| crystal | case | theory | remark | result |
|---|---|---|---|---|
| Hacac (enol) on bare TiN(100) | coverage 0.86 per nm², intact | r²SCAN+rVV10 | - | shortest C(adsorbate)-Ti(surface) bond length 2.27 angstrom; shortest O(adsorbate)-Ti(surface) bond length 2.00 angstrom; largest adsorption-induced change in C-O bond length 0.183 angstrom; largest change in C-C bond length on adsorption 0.100 angstrom; largest adsorption-induced change in O-H bond length -0.047 angstrom |
| adsorbed CCHCHC on the Al-terminated γ-TiAl(110) surface | - | rev-vdW-DF2 | - | shortest adsorbate-to-substrate C–Ti bond distance 2.05 angstrom; shortest adsorbate-to-substrate C–Al bond distance 2.09 angstrom; max. C-C bond length (adsorbate) 1.46 angstrom; C-H bond length of the adsorbed species 1.10 angstrom |
| C<sub>2</sub>H<sub>2</sub> adsorbed on a bare TiSi<sub>2</sub> (C54) (001) slab | coverage 0.64 per nm², intact | r²SCAN+rVV10 | the thin slab distorts; the surface is metastable, as it has a lower form | shortest C(adsorbate)-Ti(surface) bond length 2.35 angstrom; shortest C(adsorbate)-Si(surface) bond length 1.86 angstrom; largest change in C-C bond length on adsorption 0.195 angstrom; largest adsorption-induced change in C-H bond length 0.029 angstrom |
| CO adsorbate on the clean (0001) surface of titanium | coverage 0.84 per nm², intact | vdW-DF2 | - | shortest C(adsorbate)-Ti(surface) bond length 1.99 angstrom |